At the DD-RSH-CAM level, the point defect Cl_C in B4C [No. 8] (on the 2a site with 4 B neighbours at a mean 1.56 Å) (remark: this charge state isn't settled) shows a displacement of Cl from the lattice site in charge state +3 of 0.30 Å and a displacement of Cl from the lattice site in charge state +2 of 0.30 Å.
At the PBEsol at r²SCAN's lattice level, the point defect S_O in wurtzite ZnO [No. 186] (charge 0, C3v symmetry, local vibrational mode: the highest of 2, 2-fold degenerate, in a phonon gap) (remark: its lab check passed, but had no case like this) shows a harmonic vibrational wavenumber of 355 cm⁻¹.
According to RPBE//r²SCAN+rVV10, the reaction 1/2 Br2(g) → Br(surface) on Rh(100) + 13.9 Br/nm² (adsorbed on the bare surface) (1.15 nm² cell) (remark: r2SCAN+rVV10 missed its lab check; a rebuilt layer, which a real surface needn't reach; its electronic state is in doubt) has a cumulative average reaction energy up to this coverage, starting from zero of -0.83 eV and an interval-averaged reaction energy (coverage from 10.5/nm² to the current coverage) of -0.25 eV.
At the r²SCAN+rVV10 level, the ligand transfer F* + BBr3 → Br* + BFBr2, which hands Br to a top Al atom (originally bonded to 2 O and 2 F) on amorphous Al2O3 with 7.2 F/nm² (1.11 nm² cell) (remark: one patch of a glass that a learned potential made; the surface is metastable, as it has a lower form) shows a bond distance of the new Br–Al bond in the final state of 2.24 Å.
According to PBEsol ΔSCF on r²SCAN+rVV10 geometries, an I atom (bonded to Ti of the surface; one of 4 alike) of intact adsorbed SiI4 on clean TiN(100) (coverage 0.86 per nm²) (remark: not checked against measurements; partly dissociated, with a bond stretched by over 18%; at best metastable, as a reacted form is lower) has an I 3d5/2 BE shift (after adding the work function of the surface without adsorbates, reference: I attached to Si in SiI4 vapor) of -4.47 eV.
At the PBEsol ΔSCF on r²SCAN+rVV10 geometries level, a surface O atom (bonded to Hf, and to Ge of the adsorbate; accepting an H bond from O; level with the adsorbate-free surface's top heavy atom) beside reacted GeCl4 (split into Cl3Ge (on O) and Cl (on Hf)) on amorphous HfO2 with 6.7 OH per nm² (coverage 0.84 per nm²) (remark: its lab check passed, but had no case like this; one small patch, and a learned potential made the glass; other products may be lower) shows an O 1s binding energy (referenced to the vacuum level of the adsorbate-free surface, calibrated to one measured line) of 535.89 eV and an O 1s CLS relative to the substrate component of 1.38 eV.
According to LAK on r²SCAN geometries, α-Ga2O3 (R-3c) with H on 1.04% of the O sites (6.5×10²⁰ cm⁻³) (periodic array of neutral dopants, at the undoped r2SCAN lattice, no spin-orbit coupling) (remark: not checked against measurements) has a carrier group velocity at the Fermi surface divided by that of the pristine host band, corrected for the array's zone folding of 0.90, a Fermi-surface spectral weight of the unfolded band of 90 %, a site-projected band weight on H (Fermi surface) of 0.4 % and a host band weight on the substitution site before doping (at the Fermi surface) of 0.5 %.
According to DFT-HSE06, the Zn_Si-Co_i associate in diamond cubic Si [No. 227] (in its lowest form at each charge) (remark: the spin is unsure) has a relaxation volume at charge +1, Fermi level at the top of the valence band of 6.4 Å3, a relaxation volume for q = +1, EF at the CBM of 3.6 Å3, a dΔE_f/dε for (001) in-plane biaxial strain (positive in tension), q = +1, εF = 0 at the VBM of -49 meV/%, a strain sensitivity of the defect formation energy under [110] uniaxial tensile stress, signed minimum over orientations (q = +1, Fermi level at VBM) of -58 meV/% and a strain coefficient of the formation energy (tension positive) for uniaxial loading along [110] with free lateral relaxation, most positive over orientations, charge +1, Fermi level at EV of 12 meV/%.
At the optB88-vdW on rev-vdW-DF2 geometries level, an ordered monolayer of the alkyne C8H6 (R-C≡CH → RCC* + ½ H2, R = phenyl) on clean Cu(100) (5.26 molecules per nm², 2 per cell) (remark: not checked against measurements; noisy by about 0.05 eV) shows a work function Φ of the uncoated substrate of 4.83 eV.
According to r²SCAN+rVV10, one calcium atom on an unsupported 1T-phase HfSe2 monolayer with one selenium vacancy on the upper side (where it lands from above) has a Ca Bader charge of 1.36 e, a nearest-neighbour Ca–Se distance of 2.85 Å and a nearest-neighbour Ca–Hf distance of 3.45 Å.
At the transition-state theory with Eckart tunneling on ωB97M-V//ωB97X-D3(BJ) level, the gas-phase protolysis Pt(CH3)3Cp + PH3 → Pt(CH3)2(PH2)Cp + CH4 (remark: this method missed its lab check on rates) shows a log10(k∞/cm³ molecule⁻¹ s⁻¹) at 100 °C of -39.0, a log10(k∞/cm³ molecule⁻¹ s⁻¹) at 200 °C of -33.7, a log10(k∞/cm³ molecule⁻¹ s⁻¹) at 300 °C of -30.2 and a log10(k∞/cm³ molecule⁻¹ s⁻¹) at 400 °C of -27.7.
At the PBEsol on HSE06 geometries level, the C_N-Zn_Al associate in wurtzite AlN [No. 186] (charge -1, spin 1/2, about C3v symmetry, nucleus: Al with 3 N at 1.89 to 1.92 Å and 1 C at 1.91 Å, 1.91 Å from the atom with the most spin, mean of 3 alike) shows a ²⁷Al CQ of -7.93 MHz and a spin-up minus spin-down electron count in the atom's Voronoi cell of 0.011 electrons.
According to r²SCAN+rVV10//rev-vdW-DF2, the reaction Ta(CH3O)N* + H* → TaN* + CH3OH* on N-terminated ε-TaN(10-11) (remark: this method puts whole depositions too far uphill) has a reaction energy relative to isolated adsorbed species, without coadsorbate interactions of 1.98 eV.
At the DFT-HSE06 level, an N atom (bonded to 2 Si at 1.71 to 1.72 Å and 1 Ga at 1.94 Å; 2.6 Å from the defect's centre; 1.1 Å into the amorphous Si3N4 from the interface at the Ga face (0001) of GaN) at an N dangling bond (backed by two Si and one Ga) (charge +1; 1.2 Å into the amorphous Si3N4 from the interface at the Ga face (0001) of GaN) in a stack of Si3N4/GaN system (polar GaN orientations) (remark: one small model of the interface; its carriers may lie in a trap of the stack's own) shows a q_N (IAO, ground state) of -0.99 e.
According to DFT-r2SCAN, cubic BN (F-43m) with a 1.56% Cd fraction on the B sublattice (1.3×10²¹ cm⁻³) (periodic array of neutral dopants, at the undoped r2SCAN lattice, no spin-orbit coupling) (remark: not checked against measurements) has a band velocity relative to the undoped band's, corrected for the dopant array's band folding, valence band, at the level one hole per dopant would reach of 0.88, a retained unfolding weight (valence band, at the level for 1 hole per dopant) of 75 %, a share of the band on Cd in the valence band at the level that one hole per dopant would reach of 2.3 % and a share of the band on the replaced atom before doping, valence band, at the level that one hole per dopant would reach of 0.2 %.
According to r²SCAN+rVV10, a 3-atom Zn cluster on Mo(110) (lowest flat-lying form) has a minimum Zn–Zn distance within the cluster of 2.65 Å, a distance to the nearest surface Mo atom of 2.57 Å, a total Bader charge of the cluster of -0.36 e, a Hirshfeld net spin population N↑ − N↓ of the cluster of 0.0 μ_B and an adhesion energy from a single-point free-cluster reference at the supported geometry (positive if bound) of 5.83 eV.
According to DFT-PBEsol, the band of the C-H stretch of CH3 bonded to O (the 3rd highest in wavenumber of 3 such; one mode per cell) at the reacting site before the step OMe* + H* → MeOH (earlier: MeOH dissociates at a bond to H) on clean Ir(111) (1.0 nm² cell) (remark: such values missed their lab check in r2SCAN+rVV10) has an ω_harm of 2432 cm⁻¹.
At the r²SCAN+rVV10 level, an N atom (in C6H18HfN3; bonded to 2 C and Hf) of reacted Hf(NMe2)4 (split into C6H18HfN3 (on O and Ti) and C2H6N (on Ti)) on bare rutile TiO2(110) (coverage 0.87 per nm²) (remark: other products may be lower) shows a bond distance R(N–C) of 1.45 Å, a bond distance R(N–Hf) of 2.03 Å and a vertical position with respect to the top non-H surface atom prior to adsorption of 2.9 Å.
According to PBEsol on HSE06 geometries, an As dangling bond (backed by one As, one Ga and one In) with added F (charge -1; spin moment 1 μB; 0.2 Å into the In0.5Ga0.5As from the interface; nearest its centre are F at 1.4 Å, As at 1.4 Å and Al at 2.8 Å) in a stack of Al2O3 on In0.5Ga0.5As(001) (As-term.) (remark: atoms' shifts narrowly missed their lab check; one small model of the interface; the alloy is an ordered stand-in; the passivant doesn't stay bonded at the defect; the defect has rebonded away from its first site) has a defect-induced O 1s BE shift in the initial-state approximation (one atom, 3.4 Å from the defect center) of -0.31 eV, an initial-state Al 2p core-level shift (CLS) in binding energy due to the defect for a single atom at 3.4 Å from its centre (lower in value of 2 inequivalent sites there) of -0.59 eV, a defect-induced Al 2p XPS binding energy shift in the initial-state approximation for the one atom of the higher-valued of 2 types located 3.4 Å from the center of the defect of -0.24 eV, a defect-induced Ga 2p BE shift in the initial-state approximation (one atom, 3.5 Å from the defect center) of -0.16 eV, a defect-induced As 3d BE shift in the initial-state approximation (one atom, 3.6 Å from the defect center) of -0.18 eV and a defect-induced initial-state O 1s binding-energy shift averaged over 2 atoms 3.9 Å from the defect center of -0.69 eV.
At the CCSD(T)//ωB97X-D3(BJ) level, gaseous PtCl2(CO)2 (name: dicarbonyldichloroplatinum) (remark: not checked against measurements) shows a vertical ionization potential of 10.25 eV, an IP_ad of 9.75 eV, a VEA of 0.97 eV, an adiabatic electron affinity EA_ad of 1.78 eV and a vertical photodetachment energy of the anion of 2.80 eV.
According to PW6B95-D3(BJ)//ωB97X-D3(BJ), the gas-phase abstraction Ru(acac)2(CO)2 + OH → Ru(CH3C(O)CHC(CH2)O)(acac)(CO)2 + H2O (acac: acetylacetonate) (remark: the same calculation in ωB97M-V missed its lab check on activation energies) has a H(TS) − H(separated reactants) at 298 K on the doublet (S = 1/2) surface of -19.1 kJ mol⁻¹.
At the DFT-PBEsol level, silicon atoms randomly occupying zirconium lattice sites in ZrN [No. 225] (5.8 per 100 lattice sites, or 12% of the Zr sites) shows a minimum Si–Si nearest-neighbor distance of 2.77 Å, a minimum Si–Zr nearest-neighbor distance of 2.85 Å, a minimum Si–N nearest-neighbor distance of 1.77 Å, a minimum Zr–Zr nearest-neighbor distance of 3.08 Å, a minimum Zr–N nearest-neighbor distance of 2.16 Å and a minimum N–N nearest-neighbor distance of 2.59 Å.
According to ωB97X-D3(BJ), the product complex of the gas-phase protolysis MoO2(acac)2 + HCl → MoO2(acac)Cl + Hacac (singlet; Hacac: acetylacetone (enol), acac: acetylacetonate) has a distance between the H and O atoms that become bonded in the reaction of 1.00 Å and a H-O Mayer bond order (bond formed by the reaction) of 0.89.
According to rev-vdW-DF2, the elementary step TaI5* → TaI4* + I* on Al3Ta(110) (Al termination) with CH3 pre-adsorbed at 7.2 per nm² (1.4 nm² cell) (remark: this method missed its lab check on clean surfaces' barriers; the layer has a lower arrangement that the search missed; the layer rearranges into a higher form than its reference, and a lower one may exist; only an estimate, as no saddle converged; it binds differently on the clean surface) has a transition-state destabilization relative to the clean surface, both energies referenced to the gas (positive = less stable) of 2.21 eV.
According to DFT-PBEsol, antisite mixing between the sublattices of Al2La [No. 227] (long-range order parameter 0.76, where 1 is ordered and 0 random) (remark: from only two cells; the lattice partly rebuilt itself on relaxing) has a root mean square deviation (RMSD) of atomic positions from the lattice sites of 0.44 Å and a maximum principal strain across cells, referenced to the volume-matched perfect crystal, with an uncertainty of up to 2 percentage points of 1.4 %.
According to HSE06 ΔSCF on r²SCAN+rVV10 geometries, a C atom (bonded to 3 H and C; one of 6 alike) of intact adsorbed SiH2(NHtBu)2 on hydroxylated monoclinic ZrO2(-111), with 4.5 bridging OH per nm² (coverage 0.75 per nm²) (remark: not checked against measurements; a bond of the surface opens) has a core-level C 1s binding-energy shift (relative to C bonded to 3 H and C in gaseous SiH2(NHtBu)2) of -0.82 eV.
At the r²SCAN+rVV10 level, the band of the O-H stretch of OH bonded to Hf (2 modes per cell) at the reacting site before the step O-Hf(NEtMe)(OH)2* + H2O → O-Hf(OH)3* + HNEtMe (earlier: Hf(NEtMe)4 binds at O-H and loses NEtMe as HNEtMe, then H2O replaces the grafted group's NEtMe with OH, releasing HNEtMe (twice)) on α-cristobalite SiO2(101) with a single-silanol density of 4.9 nm⁻² (1.6 nm² cell) shows an average length of the stretching bonds of 0.960 Å and a Cartesian harmonic force constant k coupling the two atoms along their bond of 50.6 eV/Å².
According to ωB97M-V/SMD//B3LYP-D4, Int-1 of uncatalysed aqueous hydrolysis of Si–O in the SiO2 model cluster Si(OSiH3)F2–OSiH3 (4 further explicit waters, in pure water, associative path; at this point: adduct) has a WBI(Si–O_leaving) of 0.71, an intrinsic atomic orbital (IAO) charge on the Si center of 1.97 e and a charge of the departing O atom in the intrinsic atomic orbital basis of -1.02 e.
At the LAK on r²SCAN geometries level, a Ga atom (neighbours O at 1.86, 1.94, 1.95 and 2.01 Å; H at 1.71 Å; nearest metal Zn at 2.87 Å; 1.71 Å from the defect) at an O vacancy holding one H (charge -1; as H on metal; the missing O was bonded to 2 In and 1 Ga; nearest metals Ga at 1.6 Å, In at 1.6 Å, In at 2.8 Å, Ga at 3.2 Å and Zn at 3.5 Å) in amorphous multicomponent oxide with In, Ga and Zn cations in a mole ratio of 2:1:2 (remark: such values missed their lab check; a learned potential made the glass; it may ionize in a larger cell; metals trap two of the electrons, and in HSE06 such forms are almost never as stable as charge +1) shows a ⁷¹Ga C_Q of 19.8 MHz and a ηQ of 0.14.
According to ωB97M-V/C-PCM//B3LYP-D4, the Si-N hydrolysis step in acidic wet etching of SiCN (modeled by the SiF3-NHCH3 cluster) with aqueous H3O⁺ (3 further explicit waters, etchant at 1 mol/L, associative path) (remark: this method missed its lab check; probably too high, as the hydronium must stay beside the bond) has a G(reactant complex) − G(separated reactants) at 25 °C of 44.9 kJ mol⁻¹, a first transition-state free energy referenced to the reactants at infinite separation (silicon–oxygen bond formation, 25 °C) of 38.0 kJ mol⁻¹, a ΔG(INT1, adduct) at 25 °C relative to separated reactants of -21.4 kJ mol⁻¹, a ΔG(separated reactants → TS2) at 25 °C (H transfer) of -19.5 kJ mol⁻¹, a ΔG(separated reactants → adduct Int2) at 25 °C of -24.9 kJ mol⁻¹ and a Gibbs free energy change from the isolated reactants to the third transition state (coupled Si-N cleavage and H transfer) at 25 °C of 24.9 kJ mol⁻¹.
According to rev-vdW-DF2//r²SCAN+rVV10, the ligand transfer F* + SiHCl(CH3)2 → H* + SiFCl(CH3)2, which hands H to a top Mg atom (originally bonded to 5 F) on MgF2(110) (1.58 nm² cell) (remark: r2SCAN+rVV10 missed its lab check on barriers; a lower path may exist; the barrier may be largely the molecule's release from another site) has an Ea from the adsorbed state of 1.61 eV, an energy of the transition state relative to the isolated reactants of 0.74 eV and a reverse activation barrier relative to the adsorbed products of 0.02 eV.
At the RPBE//rev-vdW-DF2 level, the reaction CN* → C* + N* on Al-terminated D023-ZrAl3(110) shows a barrier height from the adsorbed reactant to the transition state of 1.69 eV.